Computed values

ZnDy2S4 (space group Pnma, orthorhombic), Al_Zn, growth conditions giving the lowest defect formation energy; r²SCAN with HSE06 band edges (remark: further charges may be stable); formation energy with Fermi level in mid gap -0.72 eV